When ScZrSnC (scandium zirconium tin carbide) (space group P63mc) is calculated with rVV10, the mean atomic volume is 18.5 Å³ per atom.
When Pb4CdSTe4 (space group R3m) (strained +2.4% in shear between [11-20] and [1-100]) is calculated with PET-OMat-S (machine-learned potential) (remark: without LO-TO splitting), the highest optical phonon frequency at Γ is 186 cm-1.
When ordered Mg0.5Cd0.25Zn0.25Se0.5S0.5 (space group C2) is calculated with HSE06 (remark: doubtful: it includes the strain energy of another functional's geometry), the Mg2CdZnSe4–Mg2CdZnS4 mixing energy (I-42m endmembers as reference) is 4.091 meV/atom.
We ran PET-OMAD-S (machine-learned potential) on Sr3VPO8 (space group R3m) (at 2.5 gigapascals) and found that its lowest optical phonon frequency at Γ (imaginary shown as negative) is -38.59 cm-1.
We ran MACE-MPA-0 (machine-learned potential) on ordered ZrAgGa0.5Al0.5 (space group P-6m2) and found that its lowest optical phonon frequency at Γ (imaginary shown as negative) is 34.16 cm-1.
We ran HSE06 on YZn2Al (space group Amm2) and found that its computed bandgap is 0.00 eV.
When ordered Hg0.75Zn0.25Se (space group R3m) is calculated with HSE06, the mean atomic volume is 27.8 Å³ per atom.
We ran HSE06 on intermetallic TaMoPtNi (space group Pmmm) and found that its mean atomic volume is 14.5 Å³ per atom.
When VTa4MoC6 (vanadium tantalum molybdenum carbide) (space group P-3m1) is calculated with r²SCAN+D3(BJ)-ATM, the mean atomic volume is 10.6 Å³ per atom.
When intermetallic Zr6WPt (space group I4/mmm) (at 3 gigapascals) is calculated with EAM (force field) (remark: doubtful: it relaxed to a cell whose proportions differ from the given one's by over 8%), the mean atomic volume is 20.7 Å³ per atom.
When ordered Mg0.5Cd0.5SnP2 (space group I-4) is calculated with r2SCAN, the computed lowest direct bandgap is 1.319 eV.
When TiZrSnS6 (space group Cm) is calculated with rVV10 (remark: without LO-TO splitting), the highest optical phonon frequency at Γ is 343 cm-1.
We ran PBEsol on KSrIrH6 (potassium strontium iridium hydride) (space group F-43m) and found that its Poisson's ratio (Voigt–Reuss–Hill average) is 0.269, its isotropic aggregate VP is 3.673 km s⁻¹, its transverse acoustic velocity vT in polycrystalline form is 2.065 km s⁻¹ and its elastic-constant Debye temperature TD is 294.3 K.
When Zr2Nb2CB3 (space group Cmmm) is calculated with PBEsol, the ρ(300 K) is 8.3 μΩ-cm.
When RhPSe (space group P213) is calculated with r2SCAN, the density is 7.148 g/cm^3, the mean nearest-neighbour distance is 2.329 Å, the lattice parameter along the a axis is 5.826 Å and the avg. NN distance at the P site (4 neighbors) is 2.352 Å. In the lab, RhPSe (P213) shows a density of 7.26 g/cm³ (pyrite type, 298 K, ordered, X-ray density) and a = 5.795 Å (pyrite type, 298 K, ordered).
When intermetallic YScCdAg (space group P4mm) is calculated with PBEsol (remark: doubtful), the phonon-limited basal-plane resistivity at 300 K is 37.20 μΩ-cm, the electron-phonon interaction constant lambda is 0.466 and the electronic mean free path at T = 300 K is 3.213 nm.
We ran DD-r²SCANH on beta-TaNO (space group P21/c) (biaxially strained by -2% in the (001) plane) and found that its computed bandgap is 3.04 eV. In experiments on unstrained TaNO (P21/c), the band gap is 2.4 eV.
We ran r²SCAN+rVV10 on intermetallic RuRh4Co5 (space group P4/mmm) and found that its density of electronic states g(E) within roughly 0.2 eV on either side of the Fermi level is 0.660 states/eV per atom, its spin polarization around the Fermi energy is -68.75 % and its maximum site-projected spin moment is 2.334 μB.
When Mn3ZnS2Te2 (space group R3m) (on the lattice of Cd3ZnS2Te2) is calculated with N12, the net magnetization is 1.84 Bohr magnetons per atom.
When Ba3TiSn2O9 (barium titanium tin oxide) (space group P-3m1) is calculated with LDA+U, the mean atomic volume is 13.4 Å³ per atom.
We ran r2SCAN on LiLuC (space group F-43m) and found that its mean atomic volume is 14.1 Å³ per atom.
When La2FeAlO6 (lanthanum iron aluminum oxide) (space group I4/m) (biaxially strained by +3% in the (001) plane) is calculated with PBEsol (remark: not the ground state; without LO-TO splitting), the highest optical phonon frequency at Γ is 707 cm-1.
When Y2RuPtZn (space group Imm2) is calculated with r2SCAN, the formation enthalpy is -0.79 eV per atom.
We ran GFN1-xTB (tight binding) on zinc blende GaAs (uniaxially strained by +3.6% along [111]) and found that its strain energy is 8.499 meV/atom and its uniaxial stress (+ tensile, − compressive) is 3.110 GPa.